Simulation summary

With HSE06, we obtain for an I_S center (site 3 of 3) in Cu2SiS3 (space group Fdd2) (1 in 12) a unit cell dimension a of 7.664 Å, a cell length b of 22.77 Å, a unit-cell edge length c of 10.42 Å, an average distance from the impurity site to the 4 nearest atoms of 2.906 Å and a lattice volume change on a per-atom basis of 6.069 %.
Calculations on a Pb_Al center (site 2 of 3) in La2PtCu3Al4 (space group C222) (1 in 12) with r2SCAN yield a unit cell dimension a of 6.099 Å, a cell length b of 6.104 Å, a unit-cell edge length c of 10.34 Å, an average distance from the impurity site to the 4 nearest atoms of 2.676 Å and a lattice volume change on a per-atom basis of 1.966 %.
With PBEsol, we obtain for Mn2Fe9Pt (space group P2/m) a unit cell dimension a of 6.353 Å, a cell length b of 2.795 Å and a unit-cell edge length c of 8.041 Å.
Calculations on a S_As center (site 3 of 6) in In2GaAs3 (space group Pm) (1 in 12) with r2SCAN yield a unit cell dimension a of 7.356 Å, a cell length b of 4.218 Å, a unit-cell edge length c of 10.31 Å, an average distance from the impurity site to the 4 nearest atoms of 2.617 Å and a lattice volume change on a per-atom basis of 0.624 %.